Computed values

Formula, Symmetry, System, Functional, IP [eV]
InGa2N3, Cmc21, "(100) surface, 5.0 Å film", GGA-PBEsol, 5.97
ordered Sc₀.₅Al₀.₅N, No. 33, "(010) surface plane, slab thickness = 3.4 Å", r²SCAN, 4.46
As₃GaIn₂, No. 119, "(100) surface plane, slab thickness = 8.4 Å", HSE03, 5.15
ZnCl₂ (zinc chloride), No. 166, "atomically thin sheet, 1 layer thick", HSE06@PBE, 8.89
AlGa₂Sb₃, No. 156, "(11-20) surface plane, slab thickness = 4.4 Å", GGA-PBE, 4.92
CdHgTe2, -, "(11-20) film, about 9 Å thick ({110} on the underlying cubic axes)", GGA-PBEsol, 5.07
orthorhombic lithium indium selenide, -, "(010) surface plane, slab thickness = 12.8 Å", r2SCAN+rVV10, 6.31
LaLuO₃ (lanthanum lutetium oxide), No. 156, "(11-20) surface plane, slab thickness = 7.5 Å", r²SCAN, 4.37
C₂GaTa, No. 160, "(11-20) surface plane, slab thickness = 6.9 Å", GGA-PBE, 4.22
AsCdGeP, No. 160, "(11-20) surface plane, slab thickness = 4.1 Å", DFT-LDA, 5.57
ordered Cs₀.₂₅K₀.₇₅Cl, No. 166, "(11-20) surface plane, slab thickness = 4.6 Å", GGA-PBE, 5.94
Ga3AlN3P, Cm, "(010) surface, 8.3 Å film", HSE, 5.66